Crystal, Space group, Case, Theory, Remark, Result
diamond cubic Si, #227, "(F_i–O_i) defect complex, charge 0, spin 1/2, about Cs symmetry, nucleus: Si with 4 Si at 2.35 to 2.37 Å, 3.16 Å from the atom with the most spin, mean of 2 alike", HSE, this charge is never the stable one; the isotropic part lacks core polarization, weakest principal silicon-29 hyperfine coupling -36.0 MHz; median-magnitude eigenvalue of A(²⁹Si) -40.2 MHz; largest-magnitude principal value of the ²⁹Si hyperfine tensor -40.9 MHz
dissociation of an isolated ZnCl(OSiH3) molecule into Zn(OSiH3) and Cl⁻ upon capture of a free electron, -, -, ωB97M-V//ωB97X-D3(BJ), not checked against measurements, thermochemical onset at 0 K 0.89 eV
a bilayer of α-In2Se3-type Ga2S3 (fourfold side down) on α-In2Se3-type Ga2S3 (fourfold side up) sliding from AcBbA BcCaB to AcBbA CaAbC stacking, -, "sites lettered from the bottom, anions in capitals", r²SCAN+rVV10, not checked against measurements, shear domain-wall energy per unit length in the FK model 0.662 eV/nm; Frenkel-Kontorova tensile soliton energy 1.256 eV/nm; width of a tensile domain wall in the Frenkel–Kontorova model 7.53 nm
non-crystalline Al2O3 with 7.2 surface OH groups per square nanometer, -, "reaction C4H11O3Si* + H* → C4H10 + H2O3Si* at a full inhibitor layer of butyltrihydroxysilane (bound by Si(nBu)(OH)3 + OH* → SiC4H11O3* + H2O; 3.6 per nm²), 1.11 nm² periodic slab model", r²SCAN+rVV10, one patch of a glass that a learned potential made; the slab has a lower form, H–C separation at the saddle point for the bond that forms 1.38 Å; Si–C separation at the saddle point for the bond that breaks 2.11 Å; O–H separation at the saddle point for the bond that breaks 1.26 Å; lower bound on the imaginary frequency of the transition state 1248 1/cm; zero-point vibrational energy correction to the reaction barrier -0.13 eV